Calculated properties

We ran r2SCAN with spin–orbit coupling on electron carriers in antiperovskite Nd3InC (remark: The undoped crystal's own electrons and holes change the coefficient by 10 μV/K or more up to 10²¹ per cm³ at 300 K, up to 10²¹ at 600 K and up to 10²¹ at 900 K, and the second set's often at heavier doping and lower temperature too. Those values, of which some even have their sign reversed, hang on the overlap, and on giving electrons and holes the same relaxation time. r2SCAN can close a real gap. In the DFT code and without spin-orbit coupling, HSE06 gives these bands no gap) and found that its absolute Seebeck coefficient S(T = 600 K) at doping level N = 1e+18 cm⁻³ is 25 μV/K, its absolute Seebeck coefficient S(T = 600 K) at doping level N = 1e+19 cm⁻³ is 24 μV/K, its absolute Seebeck coefficient S(T = 600 K) at doping level N = 1e+20 cm⁻³ is 18 μV/K and its absolute Seebeck coefficient S(T = 600 K) at doping level N = 1e+21 cm⁻³ is -37 μV/K.
When electron carriers in tetragonal zinc indium tin antimonide (ZnIn2SnSb4) (space group I-42m) is calculated with r2SCAN with spin–orbit coupling (remark: The undoped crystal's own electrons and holes change the coefficient by 10 μV/K or more up to 10¹⁹ per cm³ at 600 K and up to 10¹⁹ at 900 K, and the second set's often at heavier doping and lower temperature too. Those values hang on the gap, and on giving electrons and holes the same relaxation time. r2SCAN usually makes a gap too narrow. HSE06 gives these bands a gap of 0.22 eV), the absolute Seebeck coefficient S(T = 600 K) at doping level N = 1e+18 cm⁻³ is -119 μV/K, the absolute Seebeck coefficient S(T = 600 K) at doping level N = 1e+19 cm⁻³ is -176 μV/K and the absolute Seebeck coefficient S(T = 600 K) at doping level N = 1e+20 cm⁻³ is -107 μV/K.
When electron carriers in monoclinic Mg3TeSe2 (space group Cc) is calculated with HSE06 with spin–orbit coupling, the absolute Seebeck coefficient S(T = 600 K) at doping level N = 1e+18 cm⁻³ is -378 μV/K, the absolute Seebeck coefficient S(T = 600 K) at doping level N = 1e+19 cm⁻³ is -191 μV/K and the absolute Seebeck coefficient S(T = 600 K) at doping level N = 1e+20 cm⁻³ is -75 μV/K.
We ran HSE06 with spin–orbit coupling on electron carriers in monoclinic Hf2ZrNiPd3As4 (space group Pm) and found that its absolute Seebeck coefficient S(T = 600 K) at doping level N = 1e+18 cm⁻³ is 1 μV/K, its absolute Seebeck coefficient S(T = 600 K) at doping level N = 1e+19 cm⁻³ is 0 μV/K, its absolute Seebeck coefficient S(T = 600 K) at doping level N = 1e+20 cm⁻³ is -6 μV/K and its absolute Seebeck coefficient S(T = 600 K) at doping level N = 1e+21 cm⁻³ is -38 μV/K.
We ran r2SCAN with spin–orbit coupling on electrons in GaAlSbAs (space group R3m) (remark: The undoped crystal's own electrons and holes change the coefficient by 10 μV/K or more up to 10¹⁹ per cm³ at 300 K, up to 10¹⁹ at 600 K and up to 10¹⁹ at 900 K, and the second set's often at heavier doping and lower temperature too. Those values hang on the gap, and on giving electrons and holes the same relaxation time. r2SCAN usually makes a gap too narrow. HSE06 gives these bands a gap of 0.04 eV; Its coefficient falls faster with doping than any band allows, so the sums have failed) and found that its absolute Seebeck coefficient S(T = 600 K) at doping level N = 1e+18 cm⁻³ is -42 μV/K, its absolute Seebeck coefficient S(T = 600 K) at doping level N = 1e+19 cm⁻³ is -84 μV/K and its absolute Seebeck coefficient S(T = 600 K) at doping level N = 1e+20 cm⁻³ is -56 μV/K.
We ran r2SCAN with spin–orbit coupling on p-type transport in cubic Hg3Te2Br2 (space group I213) and found that its absolute Seebeck coefficient S(T = 600 K) at doping level N = 1e+18 cm⁻³ is 792 μV/K, its absolute Seebeck coefficient S(T = 600 K) at doping level N = 1e+19 cm⁻³ is 594 μV/K, its absolute Seebeck coefficient S(T = 600 K) at doping level N = 1e+20 cm⁻³ is 395 μV/K and its absolute Seebeck coefficient S(T = 600 K) at doping level N = 1e+21 cm⁻³ is 199 μV/K.
We ran HSE06 with spin–orbit coupling on electron carriers in orthorhombic KSr4(BO3)3 (space group Ama2) and found that its absolute Seebeck coefficient S(T = 600 K) at doping level N = 1e+18 cm⁻³ is -495 μV/K, its absolute Seebeck coefficient S(T = 600 K) at doping level N = 1e+19 cm⁻³ is -299 μV/K and its absolute Seebeck coefficient S(T = 600 K) at doping level N = 1e+20 cm⁻³ is -125 μV/K.
We ran HSE06 with spin–orbit coupling on electron carriers in trigonal AgSbTeO6 (space group P-31c) and found that its absolute Seebeck coefficient S(T = 600 K) at doping level N = 1e+18 cm⁻³ is -451 μV/K, its absolute Seebeck coefficient S(T = 600 K) at doping level N = 1e+19 cm⁻³ is -257 μV/K and its absolute Seebeck coefficient S(T = 600 K) at doping level N = 1e+20 cm⁻³ is -96 μV/K.
We ran r2SCAN with spin–orbit coupling on holes in SrHf(AsO4)2 (space group C2/m) and found that its absolute Seebeck coefficient S(T = 600 K) at doping level N = 1e+18 cm⁻³ is 798 μV/K, its absolute Seebeck coefficient S(T = 600 K) at doping level N = 1e+19 cm⁻³ is 600 μV/K, its absolute Seebeck coefficient S(T = 600 K) at doping level N = 1e+20 cm⁻³ is 401 μV/K and its absolute Seebeck coefficient S(T = 600 K) at doping level N = 1e+21 cm⁻³ is 202 μV/K.
We ran r2SCAN with spin–orbit coupling on electron carriers in cubic RbCdF3 and found that its absolute Seebeck coefficient S(T = 600 K) at doping level N = 1e+18 cm⁻³ is -480 μV/K, its absolute Seebeck coefficient S(T = 600 K) at doping level N = 1e+19 cm⁻³ is -285 μV/K and its absolute Seebeck coefficient S(T = 600 K) at doping level N = 1e+20 cm⁻³ is -114 μV/K.
When electron carriers in cubic Li4(BH4)(NH2)3 (space group I213) is calculated with r2SCAN with spin–orbit coupling, the absolute Seebeck coefficient S(T = 600 K) at doping level N = 1e+18 cm⁻³ is -523 μV/K, the absolute Seebeck coefficient S(T = 600 K) at doping level N = 1e+19 cm⁻³ is -327 μV/K, the absolute Seebeck coefficient S(T = 600 K) at doping level N = 1e+20 cm⁻³ is -147 μV/K and the absolute Seebeck coefficient S(T = 600 K) at doping level N = 1e+21 cm⁻³ is -27 μV/K.
When p-type transport in hexagonal Ba3(BO3)As (space group P63/mmc) is calculated with HSE06 with spin–orbit coupling, the absolute Seebeck coefficient S(T = 600 K) at doping level N = 1e+18 cm⁻³ is 688 μV/K, the absolute Seebeck coefficient S(T = 600 K) at doping level N = 1e+19 cm⁻³ is 490 μV/K, the absolute Seebeck coefficient S(T = 600 K) at doping level N = 1e+20 cm⁻³ is 291 μV/K and the absolute Seebeck coefficient S(T = 600 K) at doping level N = 1e+21 cm⁻³ is 87 μV/K.
We ran r2SCAN with spin–orbit coupling on electrons in SrYAgSe2S (space group Cmcm) and found that its absolute Seebeck coefficient S(T = 600 K) at doping level N = 1e+18 cm⁻³ is -547 μV/K, its absolute Seebeck coefficient S(T = 600 K) at doping level N = 1e+19 cm⁻³ is -351 μV/K, its absolute Seebeck coefficient S(T = 600 K) at doping level N = 1e+20 cm⁻³ is -170 μV/K and its absolute Seebeck coefficient S(T = 600 K) at doping level N = 1e+21 cm⁻³ is -57 μV/K.
We ran HSE06 with spin–orbit coupling on electron carriers in triclinic RbSb2(PO4)(SO4)2 (space group P-1) and found that its absolute Seebeck coefficient S(T = 600 K) at doping level N = 1e+18 cm⁻³ is -674 μV/K, its absolute Seebeck coefficient S(T = 600 K) at doping level N = 1e+19 cm⁻³ is -475 μV/K, its absolute Seebeck coefficient S(T = 600 K) at doping level N = 1e+20 cm⁻³ is -279 μV/K and its absolute Seebeck coefficient S(T = 600 K) at doping level N = 1e+21 cm⁻³ is -105 μV/K.
When electron carriers in hexagonal calcium gallium arsenide (CaGa2As2) (space group P63/mmc) is calculated with HSE06 with spin–orbit coupling, the absolute Seebeck coefficient S(T = 600 K) at doping level N = 1e+18 cm⁻³ is -470 μV/K, the absolute Seebeck coefficient S(T = 600 K) at doping level N = 1e+19 cm⁻³ is -321 μV/K, the absolute Seebeck coefficient S(T = 600 K) at doping level N = 1e+20 cm⁻³ is -168 μV/K and the absolute Seebeck coefficient S(T = 600 K) at doping level N = 1e+21 cm⁻³ is -88 μV/K.
When p-type transport in orthorhombic Ca2Si (space group Pnma) is calculated with r2SCAN with spin–orbit coupling (remark: The undoped crystal's own electrons and holes change the coefficient by 10 μV/K or more up to 10¹⁸ per cm³ at 600 K and up to 10¹⁹ at 900 K, and the second set's often at heavier doping and lower temperature too. Those values, of which some even have their sign reversed, hang on the gap, and on giving electrons and holes the same relaxation time. r2SCAN usually makes a gap too narrow. HSE06 gives these bands a gap of 0.71 eV), the absolute Seebeck coefficient S(T = 600 K) at doping level N = 1e+18 cm⁻³ is 459 μV/K, the absolute Seebeck coefficient S(T = 600 K) at doping level N = 1e+19 cm⁻³ is 366 μV/K, the absolute Seebeck coefficient S(T = 600 K) at doping level N = 1e+20 cm⁻³ is 181 μV/K and the absolute Seebeck coefficient S(T = 600 K) at doping level N = 1e+21 cm⁻³ is 58 μV/K.
We ran r2SCAN with spin–orbit coupling on electrons in Ge2S3 (space group Pnma) (remark: The undoped crystal's own electrons and holes change the coefficient by 10 μV/K or more up to 10¹⁸ per cm³ at 600 K and up to 10¹⁹ at 900 K, and the second set's often at heavier doping and lower temperature too. Those values hang on the gap, and on giving electrons and holes the same relaxation time. r2SCAN usually makes a gap too narrow. HSE06 gives these bands a gap of 0.99 eV) and found that its absolute Seebeck coefficient S(T = 600 K) at doping level N = 1e+18 cm⁻³ is -379 μV/K, its absolute Seebeck coefficient S(T = 600 K) at doping level N = 1e+19 cm⁻³ is -471 μV/K, its absolute Seebeck coefficient S(T = 600 K) at doping level N = 1e+20 cm⁻³ is -281 μV/K and its absolute Seebeck coefficient S(T = 600 K) at doping level N = 1e+21 cm⁻³ is -95 μV/K.
When p-type transport in monoclinic Mg2Si5N8 (space group Cc) is calculated with HSE06 with spin–orbit coupling, the absolute Seebeck coefficient S(T = 600 K) at doping level N = 1e+18 cm⁻³ is 747 μV/K, the absolute Seebeck coefficient S(T = 600 K) at doping level N = 1e+19 cm⁻³ is 548 μV/K, the absolute Seebeck coefficient S(T = 600 K) at doping level N = 1e+20 cm⁻³ is 350 μV/K and the absolute Seebeck coefficient S(T = 600 K) at doping level N = 1e+21 cm⁻³ is 156 μV/K.
When electron carriers in orthorhombic Zn(NH3)CO3 (space group Pna21) is calculated with r2SCAN with spin–orbit coupling, the absolute Seebeck coefficient S(T = 600 K) at doping level N = 1e+18 cm⁻³ is -521 μV/K, the absolute Seebeck coefficient S(T = 600 K) at doping level N = 1e+19 cm⁻³ is -324 μV/K and the absolute Seebeck coefficient S(T = 600 K) at doping level N = 1e+20 cm⁻³ is -144 μV/K.
We ran HSE06 with spin–orbit coupling on electron carriers in nadorite (PbSbO2Cl) and found that its absolute Seebeck coefficient S(T = 600 K) at doping level N = 1e+18 cm⁻³ is -451 μV/K, its absolute Seebeck coefficient S(T = 600 K) at doping level N = 1e+19 cm⁻³ is -257 μV/K and its absolute Seebeck coefficient S(T = 600 K) at doping level N = 1e+20 cm⁻³ is -97 μV/K.
When holes in SiOF2 (space group Pnna) is calculated with r2SCAN with spin–orbit coupling (remark: The holes are so heavy that they may hop rather than move in bands, which the calculation assumes), the absolute Seebeck coefficient S(T = 600 K) at doping level N = 1e+18 cm⁻³ is 850 μV/K, the absolute Seebeck coefficient S(T = 600 K) at doping level N = 1e+19 cm⁻³ is 651 μV/K, the absolute Seebeck coefficient S(T = 600 K) at doping level N = 1e+20 cm⁻³ is 453 μV/K and the absolute Seebeck coefficient S(T = 600 K) at doping level N = 1e+21 cm⁻³ is 256 μV/K.
When electron carriers in monoclinic VOF3 (space group P21/c) is calculated with r2SCAN with spin–orbit coupling (remark: The electrons are so heavy that they may hop rather than move in bands, which the calculation assumes), the absolute Seebeck coefficient S(T = 600 K) at doping level N = 1e+18 cm⁻³ is -833 μV/K, the absolute Seebeck coefficient S(T = 600 K) at doping level N = 1e+19 cm⁻³ is -634 μV/K, the absolute Seebeck coefficient S(T = 600 K) at doping level N = 1e+20 cm⁻³ is -436 μV/K and the absolute Seebeck coefficient S(T = 600 K) at doping level N = 1e+21 cm⁻³ is -234 μV/K.
We ran r2SCAN with spin–orbit coupling on holes in ZnAl2O4 spinel (space group Fd-3m) and found that its absolute Seebeck coefficient S(T = 600 K) at doping level N = 1e+18 cm⁻³ is 804 μV/K, its absolute Seebeck coefficient S(T = 600 K) at doping level N = 1e+19 cm⁻³ is 606 μV/K, its absolute Seebeck coefficient S(T = 600 K) at doping level N = 1e+20 cm⁻³ is 408 μV/K and its absolute Seebeck coefficient S(T = 600 K) at doping level N = 1e+21 cm⁻³ is 213 μV/K.
We ran r2SCAN with spin–orbit coupling on electron carriers in monoclinic calcium bismuth copper sulfide (CaBiCuS3) (space group P21/m) (remark: The undoped crystal's own electrons and holes change the coefficient by 10 μV/K or more up to 10¹⁸ per cm³ at 600 K and up to 10¹⁹ at 900 K, and the second set's often at heavier doping and lower temperature too. Those values hang on the gap, and on giving electrons and holes the same relaxation time. r2SCAN usually makes a gap too narrow. HSE06 gives these bands a gap of 1.22 eV) and found that its absolute Seebeck coefficient S(T = 600 K) at doping level N = 1e+18 cm⁻³ is -348 μV/K, its absolute Seebeck coefficient S(T = 600 K) at doping level N = 1e+19 cm⁻³ is -388 μV/K, its absolute Seebeck coefficient S(T = 600 K) at doping level N = 1e+20 cm⁻³ is -200 μV/K and its absolute Seebeck coefficient S(T = 600 K) at doping level N = 1e+21 cm⁻³ is -57 μV/K.